Calculated properties

HSEsol run on (100)-oriented theta-alumina surface [C2/m], 11.6 Å thick film finished: E_vac − E_VBM = 8.29 eV
PBEsol run on (001)-oriented ordered Rb0.5Li0.5F surface [C2/c], 11.6 Å thick film finished: E_vac − E_VBM = 6.06 eV
PBE+D4 run on (100)-oriented InGa2P2As surface [Imm2], 4.0 Å thick film finished: E_vac − E_VBM = 5.49 eV
r2SCAN+D3(BJ) run on ordered Mg0.5Zn0.5I2 [P2/m], free-standing 2D crystal, 1-layer finished: E_vac − E_VBM = 6.56 eV
HSE06@PBE run on (001)-oriented rutile-type zirconia surface, 8.2 Å thick film finished: E_vac − E_VBM = 6.42 eV
PBE run on ordered Mo0.75W0.25PBr, free-standing 2D crystal (remark: doubtful) finished: E_vac − E_VBM = 3.42 eV
PBE run on (11-20)-oriented ordered HgS0.5Se0.5 surface [P3m1], 8.7 Å thick film finished: E_vac − E_VBM = 5.64 eV
PBE0@PBE run on molybdenum diselenide, free-standing 2D crystal finished: E_vac − E_VBM = 5.82 eV
PBE run on (100)-oriented In2AlSb3 surface [I-4m2], 6.9 Å thick film finished: E_vac − E_VBM = 4.65 eV
WC run on Cd3SSe2 [Imm2], (010) surface, 19.1 Å film finished: E_vac − E_VBM = 5.74 eV
PBEsol run on (010)-oriented NaCdSb surface [Pnma], 7.1 Å thick film finished: E_vac − E_VBM = 4.15 eV
PBE+D3(BJ) run on ordered MoSe0.5S1.5 [Cm], free-standing 2D crystal, 1-layer finished: E_vac − E_VBM = 5.69 eV